When ScGa4AlP6 [P3m1] is calculated with HSE06, the cell volume per atom is 21.3 Å3/atom.

We ran PET-OMAD-S (machine-learned potential) on Ti2ZnGe3 [Amm2] (ε_biax = -2% in the (100) plane) and found that its cell volume per atom is 14.9 Å3/atom.